Al4Ca (I4/mmm) (at stoichiometry) was studied in RPBE + transition-state theory with r2SCAN vibrations (remark: the same calculation in r2SCAN missed its lab check on diffusion in compounds; a lower path may exist), where its activation energy for net-transport (non-tracer) diffusion of whole formula units along the c axis at 300 °C equals 4.14 eV, its base-10 logarithm of the formula-unit diffusion coefficient for net, non-tracer transport parallel to c, in cm²/s, at 100 °C equals -51.4, its base-10 logarithm of the formula-unit diffusion coefficient for net, non-tracer transport parallel to c, in cm²/s, at 300 °C equals -32.1 and its base-10 logarithm of the formula-unit diffusion coefficient for net, non-tracer transport parallel to c, in cm²/s, at 400 °C equals -26.7.

Within PBEsol + transition-state theory with r2SCAN vibrations, Ru2Si (Pnma) (Si-rich by 0.2 at.%) (remark: the same calculation in r2SCAN missed its lab check on diffusion in compounds; a lower path may exist) is found to have an activation energy for net-transport (non-tracer) diffusion of whole formula units along the c axis at 300 °C of 3.31 eV, a base-10 logarithm of the formula-unit diffusion coefficient for net, non-tracer transport parallel to c, in cm²/s, at 100 °C of -46.6, a base-10 logarithm of the formula-unit diffusion coefficient for net, non-tracer transport parallel to c, in cm²/s, at 300 °C of -31.0 and a base-10 logarithm of the formula-unit diffusion coefficient for net, non-tracer transport parallel to c, in cm²/s, at 400 °C of -26.7.

CuAl2 (I4/mcm) (Cu-rich by 0.2 at.%) was studied in r2SCAN + transition-state theory with r2SCAN vibrations (remark: this method missed its lab check on diffusion in compounds; a lower path may exist), where its activation energy for net-transport (non-tracer) diffusion of whole formula units along the c axis at 300 °C equals 1.56 eV, its base-10 logarithm of the formula-unit diffusion coefficient for net, non-tracer transport parallel to c, in cm²/s, at 100 °C equals -23.5, its base-10 logarithm of the formula-unit diffusion coefficient for net, non-tracer transport parallel to c, in cm²/s, at 300 °C equals -16.2, its base-10 logarithm of the formula-unit diffusion coefficient for net, non-tracer transport parallel to c, in cm²/s, at 400 °C equals -14.1, its c-axis Arrhenius prefactor of the net-transport diffusivity of formula units, non-tracer equals 0.004 cm²/s and its diffusional activation volume, net transport of stoichiometric formula units rather than tracer, c direction equals 1.07 atomic volumes.

TiSi2 (Fddd) (no deviation from stoichiometry, a = shortest and c = longest cell edge) was studied in r2SCAN + transition-state theory with r2SCAN vibrations (remark: this method missed its lab check on diffusion in compounds; leaves out a mechanism that could be faster; a lower path may exist), where its activation energy for net-transport (non-tracer) diffusion of whole formula units along the c axis at 300 °C equals 4.84 eV, its base-10 logarithm of the formula-unit diffusion coefficient for net, non-tracer transport parallel to c, in cm²/s, at 100 °C equals -63.8, its base-10 logarithm of the formula-unit diffusion coefficient for net, non-tracer transport parallel to c, in cm²/s, at 300 °C equals -41.0, its base-10 logarithm of the formula-unit diffusion coefficient for net, non-tracer transport parallel to c, in cm²/s, at 400 °C equals -34.7, its c-axis Arrhenius prefactor of the net-transport diffusivity of formula units, non-tracer equals 30 cm²/s and its diffusional activation volume, net transport of stoichiometric formula units rather than tracer, c direction equals 0.71 atomic volumes.

Within PBEsol + transition-state theory with r2SCAN vibrations, Al3Ta (I4/mmm) (D0_22 structure, 0.2 at.% excess Ta) (remark: the same calculation in r2SCAN missed its lab check on diffusion in compounds; a lower path may exist) is found to have an activation energy for net-transport (non-tracer) diffusion of whole formula units along the c axis at 300 °C of 2.77 eV, a base-10 logarithm of the formula-unit diffusion coefficient for net, non-tracer transport parallel to c, in cm²/s, at 100 °C of -40.7, a base-10 logarithm of the formula-unit diffusion coefficient for net, non-tracer transport parallel to c, in cm²/s, at 300 °C of -27.6 and a base-10 logarithm of the formula-unit diffusion coefficient for net, non-tracer transport parallel to c, in cm²/s, at 400 °C of -24.0.

ScAl (Pm-3m) (Al-rich by 0.2 at.%) was studied in r2SCAN + transition-state theory with r2SCAN vibrations (remark: this method missed its lab check on diffusion in compounds; a lower path may exist), where its activation energy for net-transport (non-tracer) diffusion of whole formula units at 300 °C equals 1.57 eV, its lg(D/(cm²/s)) for net, non-tracer transport of entire formula units, T = 100 °C equals -27.6, its lg(D/(cm²/s)) for net, non-tracer transport of entire formula units, T = 300 °C equals -20.0, its lg(D/(cm²/s)) for net, non-tracer transport of entire formula units, T = 400 °C equals -17.9, its D0(formula unit), net transport, not tracer equals 8e-07 cm²/s and its activation volume ΔV* of the net-transport diffusion coefficient of complete formula units (not a tracer coefficient) equals 1.11 atomic volumes.

Within r2SCAN + transition-state theory with r2SCAN vibrations, RhSi (Pnma) (0.2 at.% excess Rh) (remark: this method missed its lab check on diffusion in compounds; a lower path may exist) is found to have a local Arrhenius slope −kB ∂ln D/∂(1/T) at 300 °C for net-transport, non-tracer D of whole formula units along a of 2.22 eV, a log10 Da of whole formula units (Da in cm²/s, net transport along a, not tracer) at 100 °C of -33.4, a log10 Da of whole formula units (Da in cm²/s, net transport along a, not tracer) at 300 °C of -23.0, a log10 Da of whole formula units (Da in cm²/s, net transport along a, not tracer) at 400 °C of -20.1, an a-axis Arrhenius prefactor of the formula-unit diffusivity for net mass transport, non-tracer of 0.0003 cm²/s and an activation volume of the non-tracer, net-transport diffusivity of entire formula units in the [100] direction of 0.88 atomic volumes.

Al3Nb (I4/mmm) (0.2 at.% excess Al, D022 structure) was studied in r2SCAN + transition-state theory with r2SCAN vibrations (remark: this method missed its lab check on diffusion in compounds; leaves out a mechanism that could be faster; a lower path may exist), where its activation energy for net-transport (non-tracer) diffusion of whole formula units along the c axis at 300 °C equals 6.03 eV, its base-10 logarithm of the formula-unit diffusion coefficient for net, non-tracer transport parallel to c, in cm²/s, at 100 °C equals -80.7, its base-10 logarithm of the formula-unit diffusion coefficient for net, non-tracer transport parallel to c, in cm²/s, at 300 °C equals -52.3, its base-10 logarithm of the formula-unit diffusion coefficient for net, non-tracer transport parallel to c, in cm²/s, at 400 °C equals -44.4, its c-axis Arrhenius prefactor of the net-transport diffusivity of formula units, non-tracer equals 6 cm²/s and its diffusional activation volume, net transport of stoichiometric formula units rather than tracer, c direction equals 1.35 atomic volumes.